Calculations on vanadium incorporated on the Si sublattice in 3C-SiC [F-43m, No. 216] (charge-state-specific ground-state geometry) with DD-r2SCAN (remark: not checked against measurements) yield a V_rel (q = 0) of 3.8 Å³, a lower bound over defect orientations of the formation energy change per unit tensile biaxial strain in the (001) plane, defect charge 0 of -90 meV/%, a largest (most positive or least negative) strain derivative of the formation energy among defect orientations, (001) biaxial tension, q = 0 of -47 meV/%, a lowest slope of formation energy vs. tensile strain among defect orientations, uniaxial stress along [110], charge 0 of -48 meV/% and a rate of change of the formation energy with uniaxial-stress tensile strain along [110], q = 0, highest value over orientations of -25 meV/%.

With PBEsol ΔSCF on HSE06 geometries, we obtain for an O atom (bonded to 1 N at 1.49 Å, 1 Ga at 1.91 Å and 1 Zn at 2.19 Å; bonded to the added N; 6.0 Å into the amorphous InGa3Zn2O8 from the other interface) at an O vacancy with added N (charge +1; 6.7 Å into the amorphous InGa3Zn2O8 from the interface) in a stack of a-HfO2 on a-InGa3Zn2O8 (remark: atoms' shifts narrowly missed their lab check; one small model of the interface; includes a wider rearrangement of the stack) an EB(O 1s, with defect) − EB(O 1s, same atom without defect) of 1.98 eV, an initial-state term of ΔEB(O 1s) relative to the same atom in the defect-free model of 2.11 eV and a final-state term of ΔEB(O 1s) relative to the same atom in the defect-free model of -0.13 eV.

With PW6B95-D3(BJ)//ωB97X-D3(BJ), we obtain for the addition channel of the gas-phase MoO2Br2 + HCOOH reaction leading to MoO(HCOO)(OH)Br2 (remark: not checked against measurements) an enthalpy of the singlet transition state relative to the separated reactants at 298 K of 12.6 kJ mol⁻¹.

With HSE06 on r2SCAN geometries, we obtain for an O atom (bonded to 3 Ga; 2.77 Å from the defect) (the higher in coupling of 2 such) at an O vacancy holding one H (charge +1; as H on metal; the missing O was bonded to 2 Ga and 1 Zn; nearest metals Ga at 2.0 Å, Ga at 2.0 Å, Zn at 2.6 Å, Ga at 3.1 Å and Ga at 3.3 Å) in amorphous oxide of Ga and Zn in the atomic ratio 5:1 (remark: such values missed their lab check; a learned potential made the glass) a ¹⁷O quadrupole coupling constant (C_Q) of 6.39 MHz.

With r2SCAN + T-matrix and Boltzmann transport, we obtain for interstitial C in α-Al2O3 [R-3c] (charge -2, no free-carrier scattering, 1e20 defects/cm³, 300 K, relaxation-time approximation) (remark: this method missed its lab check on dopants that give free carriers; the defect's scattering is probably a little low) a frequency below which phonons carry 50% of the heat of 4.1 THz and a phonon mean free path (MFP) at which cumulative κ reaches 50% of the total of 41 nm.

With LDA on PBEsol geometries, we obtain for random substitution of ruthenium by magnesium in AlRu [Pm-3m, No. 221] (6.1 defects per 100 lattice sites, i.e. 12% of the Ru sublattice) a N(EF) of 0.60 states/(eV atom).

Calculations on a substitutional Nb impurity in Zr [P6_3/mmc, No. 194] with r²SCAN yield a magnetic moment on the Nb atom of 0 μB, a relaxation volume of -5.8 Å³ and a shortest Nb-Zr interatomic distance of 3.14 Å.

With r2SCAN+rVV10, we obtain for the reaction H2O(g) + CH3* → OH* + CH4(g) (exchange with a surface group; the molecule's H atom bonds to the surface group's C atom, and the rest of the molecule stays on the surface) at a surface In atom on otherwise unpassivated InN(10-10) surface (neighbouring N capped by H, 1.61 nm² simulation cell) a zero-point vibrational energy (ZPVE) correction to the barrier height, measured from the adsorbed state of -0.14 eV, a zero-point energy correction to the transition-state energy relative to the separated reactants of -0.04 eV, a change in the pre-reaction adsorption energy on including ZPE of 0.09 eV and a ZPE contribution to the overall reaction energy, with reactants and products both at infinite separation of 0.03 eV.

Calculations on the H interstitial complexed with Mg incorporated on the B sublattice in BN [F-43m, No. 216] (charge -2, Cs symmetry, local vibrational mode: the 2nd highest of 3, a bend or wag of H across its bond to B) with r²SCAN yield a harmonic frequency of 2144 cm-1 and a wavenumber ν̃ in the harmonic approximation for ²H on the defect's H site of 1553 cm-1.

With TASK, we obtain for In on Hf's site near the interface of amorphous HfO2 on amorphous InGaZnO4 (5.7 Å into the amorphous HfO2 from interface 1, at a site bonded to 7 O) (remark: one site in one model; one charge is only metastable; the same calculation in HSE06 missed its lab check) a (0/-1) charge transition level above the VBM of amorphous InGaZnO4 of 0.27 eV.

With LAK on r2SCAN geometries, we obtain for a Ga atom (bonded to 4 O; 3.52 Å from the defect) at interstitial H (charge +1; as a hydroxyl; nearest metals Ga at 2.4 Å, Zn at 2.5 Å, In at 2.9 Å, Zn at 3.0 Å and Ga at 3.3 Å) in melt-quenched amorphous InGaZnO4 (quench rate 3 K/ps) (remark: such values missed their lab check; a learned potential made the glass; the sign means little, as η is near 1) a ⁷¹Ga quadrupolar coupling constant C_Q of 12.6 MHz.

Calculations on a Ga atom (bonded to 4 O at 1.81 to 1.87 Å) (the highest in coupling of 3 such) in amorphous oxide of Ga and Zn in the atomic ratio 2:1 (pristine structure from quench run 3) with HSE06 on r2SCAN geometries (remark: such values missed their lab check; a learned potential made the glass) yield a ⁷¹Ga quadrupolar coupling constant C_Q of 21.7 MHz.

With rev-vdW-DF2//r2SCAN+rVV10, we obtain for the ligand transfer F* + Si(CH3)3(NMe2) → NMe2* + SiF(CH3)3, which hands NMe2 to a top In atom (originally bonded to 6 F) on InF3(01-12) (1.17 nm² cell) (remark: not checked against measurements; includes a rearrangement after desorption) a desorption energy of the product molecule of -0.14 eV.

Calculations on a Sn atom (in C6H18N3Sn; bonded to 3 N, and to O of the surface) of the adsorbed product of the step O-H* + Sn(NMe2)4 → O-Sn(NMe2)3* + HNMe2 on Si(100)-(2×1), with one OH and one H on each dimer, and every OH on the same side of the row (coverage 0.85 per nm²) with r2SCAN ΔSCF on r2SCAN+rVV10 geometries (remark: not checked against measurements; the surface is metastable, as it has a lower form; the product may have lower forms) yield an initial-state part of the Sn 3d5/2 shift (relative to Sn bonded to 4 N in gaseous Sn(NMe2)4) of 1.01 eV.

With r2SCAN+rVV10, we obtain for CaTiO3 (perovskite, 8 f.u. cell, 4 Nd in place of Ca, 4 Al in place of Ti) (SG P1, 1 SQS cell, unstressed, pc axes a ≤ b ≤ c) (remark: this method missed its lab check; the perovskite cell's tilts and polarity may come from its cation order; the cell is polar, so this may be a frozen ferroelectric's response) a soft-mode frequency ωs in the a direction of 153 cm-1, a frequency of the soft mode polarized along b of 153 cm-1, a soft-mode frequency (E ∥ c) of 172 cm-1, a fraction of the a-axis ionic permittivity due to the soft mode of 0.11, a ratio of the soft-mode dielectric strength to the ionic permittivity along b of 0.15 and a Δε_soft/ε_ion along c of 0.13.

With RPBE ΔSCF on r2SCAN+rVV10 geometries, we obtain for a Cl atom (in Cl3Hf; bonded to Hf) of the adsorbed product of the step HfCl4 → HfCl3* + Cl* on clean Ta(110) (0.81 nm⁻² coverage) (remark: its lab check passed, but had no case like this; the product may have lower forms; a charge-transfer final state, so the main line may lie higher) a Cl 2p3/2 core-level binding energy relative to EF (calibrated against one experimental peak) of 198.90 eV.

Calculations on Sc incorporated on the Zr sublattice complexed with F incorporated on the O sublattice in monoclinic ZrO2 (charge +1, spin 1/2, on the O site with 3 Zr at a mean 2.09 Å, about C1 symmetry, nucleus: Zr with 7 O at 2.05 to 2.24 Å, 2.19 Å from the atom with the most spin) with r2SCAN on HSE06 geometries (remark: the isotropic part is numerically unsure by about 3 MHz; the isotropic part lacks core polarization; in a test radical the isotropic part was over 25% off the all-electron value) yield an isotropic component of the ⁹¹Zr hyperfine tensor of 9.48 MHz.

With r2SCAN+rVV10, we obtain for a single Hf adatom at a close-packed step of Pt(100) (remark: this method missed its lab check on metal adatoms; the adatom is metastable, as it's lower once it enters or rearranges the surface; the program warned about an electronic state) an atomic adsorption energy at the ascending step edge, relative to the free atom (negative if bound) of -10.116 eV.

With HISS, we obtain for Sn on Hf's site next to interstitial H in monoclinic HfO2 [P21/c] (net spin 0 μB at charge -1 and 1 μB at charge -2, in a metastable form at charge -2) (remark: one charge is never the lowest (negative U); the pair isn't bound at some charges; from an extrapolated curve; such values missed their lab check) an E(q = -2, Req of q = -1) − E(q = -2, Req of q = -2) of 1.23 eV and a SHR in charge state -2, from the geometry of charge state -1 of 27.

With PBE0-D3(BJ) on r2SCAN+rVV10 geometries, we obtain for the reaction Si-O + NH3 → Si-NH2 + H-O of one molecule with one Si-O bond in B-doped silica glass with B/Si = 4/15 (simulated as Si30B8O72) (attack on Si bonded to 4 O, cleaving one typical 1.61 Å bond to O that bridges 2 Si at 153°) (remark: not checked against measurements; the glass is a bond-switching model; other bonds change too) a ΔE(free molecule + empty glass → pre-reaction complex) of -0.68 eV.

Calculations on random substitution of molybdenum by ruthenium in Mo [Im-3m, No. 229] (defect-to-lattice-site ratio 6.0:100) with r2SCAN on PBEsol geometries yield a N(EF) of 0.70 states/(eV atom).

Calculations on Sb on Ge's site next to interstitial O in diamond-cubic Ge [Fd-3m] (at the measured lattice, charge +1, C1 symmetry, local vibrational mode: the highest of 2, an asymmetric Ge-O-Ge stretch) with r²SCAN yield a KE(defect O)/KE(mode) of 0.91, a mode KE fraction on one Ge (1.77 Å from defect O) of 0.05, a mode KE fraction on one Ge (1.78 Å from defect O) of 0.04 and an angle between ⟨111⟩ and the displacement of the defect O atom of 3 °.

Calculations on one Si guest atom on free-standing monolayer 1H-MoS2 with a top-and-bottom pair of V_S (closest possible) (at the point of landing) with r2SCAN+rVV10 (remark: bonds of the sheet break open) yield a calculated Γ-point energy gap Eg in a supercell with 79 sheet atoms of 1.18 eV.

Calculations on the reaction Ni(cyclo[CCHCHCHCH])(Cp)* → Ni(Cp)* + cyclo[CCHCHCHCH]* on Ni(111) with harmonic transition-state theory on rev-vdW-DF2 (remark: this method missed its lab check on barriers; an adsorbate's ring lies on the surface, and has nearly left its metal; no saddle, and the path may rise further) yield a log10(k1/s⁻¹), forward step, T = 200 °C of 4.6, a log10(k1/s⁻¹), forward step, T = 300 °C of 6.0 and a log10(k1/s⁻¹), forward step, T = 400 °C of 7.0.

With RPBE//rev-vdW-DF2, we obtain for the reaction AlH3(N(CH3)3)* → AlH3* + N(CH3)3* on Al/Ni-terminated NiAl(110) precovered with 2.4 dmap per nm² (1.64 nm² cell, dmap: 1-dimethylamino-2-propoxide) (remark: the layer has a lower arrangement that the search missed; the barrier may be far too high, as the path may not begin at the reactant's lowest pose; any barrier to entering the layer is left out) a saddle-point energy with respect to the gaseous reactant of 0.45 eV.

With r²SCAN, we obtain for N incorporated on the O sublattice in hexagonal La2O3 (spin state with total moment 0 μB for defect charge +7 and 1 μB for defect charge +6, metastable form of the defect at charge +6) (remark: it has rearranged away from the named sites; one charge is never the lowest (negative U); an unsure charge correction; the host also self-traps holes; such values missed their lab check) an emission bandwidth at 0 K for hole capture by a center of charge +6 of 0.40 eV.

With HSE06 on r2SCAN+rVV10 geometries, we obtain for layered hexagonal (held flat) GaN with In on 16.7% of the cation sites (clamped to the wurtzite phase's (0001) plane at -2% biaxial strain, one quasi-random Ga40In8N48 cell) (remark: not checked against measurements) a valence-band maximum (VBM) position vs. that of the WZ film, with energies lined up at the anions of -0.25 eV and a conduction-band minimum (CBM) position vs. that of the WZ film, with energies lined up at the anions of -0.21 eV.

Calculations on an extra Ru atom in amorphous MgAl2O4 (Fermi level at mid-gap) with PBEsol on r2SCAN geometries (remark: not checked against measurements; a learned potential made the glass) yield a thermodynamically stable charge state of 2 e.

With HSE06 on r2SCAN geometries, we obtain for an In atom (neighbours O at 2.04, 2.13, 2.13, 2.16 and 2.24 Å; H at 2.14 Å; nearest metal In at 3.05 Å; 2.14 Å from the defect) at an O vacancy holding one H (charge 0; as H on metal; the missing O was bonded to 3 In and 1 Ga; nearest metals Ga at 1.7 Å, In at 2.2 Å, In at 2.7 Å, In at 2.8 Å and Ga at 3.5 Å) in amorphous oxide of In and Ga in the atomic ratio 1:1 (remark: not checked against measurements; a learned potential made the glass; this method's Ga and In couplings were 30 to 70% too small in two measured radicals; the isotropic part lacks core polarization; this form is never the stable one in HSE06) an A_iso(¹¹⁵In) of 104 MHz, a ¹¹⁵In A-tensor principal value (smallest by absolute value) of 97.0 MHz, a ¹¹⁵In A-tensor principal value (middle by absolute value) of 97.0 MHz and a ¹¹⁵In HFCC (largest-magnitude principal component) of 119 MHz.

With rev-vdW-DF2, we obtain for CoF adsorbed on CoSi2(110) exposing both Co and Si atoms (remark: this method missed its lab check; some starts fell apart, so it may be short-lived) a formation energy (reference species: Co(s), HF(g), H2(g)) of 0.01 eV.

Calculations on interstitial Pt in GaAl3P4 [P-43m] (an ordered alloy) with r2SCAN with HSE06 band edges (remark: a lower state may be missing) yield a zero-phonon line for electron capture in charge state +1 of 1.73 eV, a Franck–Condon shift for electron capture at charge +1 of 0.37 eV and a PL FWHM (300 K, electron capture, initial charge +1) of 0.34 eV.

Calculations on F incorporated on the O sublattice complexed with Ca incorporated on the Ga sublattice in monoclinic Ga2O3 (charge-state-specific ground-state geometry) with HSEsol (remark: not checked against measurements) yield a (+1/0) defect level above the top of the valence band of 0.40 eV, a pressure coefficient of the (+1/0) transition level relative to the valence band maximum of 11 meV/GPa and a pressure derivative of the (+1/0) level depth below the conduction-band minimum of 34 meV/GPa.